HgZnSe2 in I-42d by MACE-MPA-0 (machine-learned potential) -> frequency of the lowest Γ-point optical mode (negative values denote imaginary frequencies) 30.53 cm-1
intermetallic YScRhPt in P4mm, no. 99, (110) face, 7.0 Å thick film by r2SCAN meta-GGA (remark: doubtful) -> DOS near EF (about ±0.2 eV) 0.654 states/eV per atom
ScHfP2 in R-3m, (11-20) surface, 12.9 Å film by vdW-DF2 (remark: doubtful: it includes the strain energy of another functional's geometry) -> surface formation energy 1.44 J/m^2
Al₃AsGaP₃ in Cm, no. 8, neutral copper in an interstitial position, 32-atom cell, μi = μi(pure element) by DFT (PBEsol) -> defect formation enthalpy ΔHf 1.70 eV
orthorhombic CuGeO3 in Pmma, Te substituting for Cu, 1 in 8 by rVV10 (remark: not the ground state) -> total spin moment ms of the cell 7 μ_B, maximum site-projected spin moment 0.608 μ_B
hafnium tantalum vanadium carbide (HfTa₃V₄C₈) in Pm, no. 6, niobium-on-vanadium substitution (site 2 of 4), 1 out of 8 by r2SCAN meta-GGA -> DOS near EF (about ±0.4 eV) 0.403 states/eV per atom
Cd₃SSe₅Zn₃ in P3m1, no. 156 by DD-RSH-CAM -> calculated widest band gap in the vicinity of the Fermi level 1.921 eV, calculated occupied-unoccupied gap 1.921 eV
intermetallic Fe₂Pt₃Ni in P4/mmm, no. 123, (110) face, 7.6 Å thick film by HISS -> work function Φ 4.76 eV
Ca2Pt3AlGe4 in P-4m2 by r²SCAN+SOC -> DOS near EF (about ±0.4 eV) 0.381 states/eV per atom
yttrium manganese selenide (Y₂MnSe₄) in I4₁/amd, no. 141, gallium-on-manganese substitution, 1 out of 4 by PBEsol+DMFT -> highest long-lived on-site d-electron moment in the paramagnetic (PM) phase 4.810 μ_B, largest unscreened (instantaneous) d-shell local moment 4.830 μ_B
Hf2NbMn8Al in P3m1, neutral Al-on-Hf antisite (next to 3 Al, 12 Mn and 1 Nb), 36-atom cell by r2SCAN meta-GGA (remark: doubtful) -> average outward displacement of the defect's nearest neighbors -0.019 Å, largest displacement magnitude among host-lattice atoms 0.114 Å
LaY5Bi6 in C2/m, (010) surface, 20.0 Å film by PET-OMAD-S (machine-learned potential) -> surface formation energy 0.96 J/m^2